DFT results

rock-salt magnesium monoxide, magnesium–oxygen divacancy (VMg–VO), charge 0, atom: Mg with 5 O at 1.96 to 2.06 Å, 2.3 Å from the defect by HSE06 ΔSCF on r2SCAN geometries (remark: such values missed their lab check, which had only other elements; the frozen core may make Mg's shifts 10 to 20% too large) => ΔBE(Mg 2p) vs. defect-free bulk 0.49 eV